Compound; Space group; Case; Method; Remark; Result
CaF2-type cobalt disilicide(111); -; d_slab = 15.3 Å; DFT-PBEsol; -; E_surf 1.70 J/m²
ordered TaSe₁.₅S₀.₅; P3m1, trigonal; neutral missing Ta atom (next to 6 Se), 24 atoms per supercell; PBE+D3(BJ); -; "mean radial displacement of the defect's first coordination shell (positive outward) -0.113 Å; maximum atomic displacement in the host lattice 0.128 Å"
copper monoiodide; P3m1, trigonal; sheet, number of layers: 4; PET-OMAD-S+D3(BJ) (machine-learned potential); -; cleavage energy 0.56 J/m²
germanium monophosphide; C2/m, monoclinic; sheet, number of layers: 2; PBE+D3(BJ); doubtful: the k-mesh, or the interpolation on it, may be too coarse; CBM depth below vacuum 4.35 eV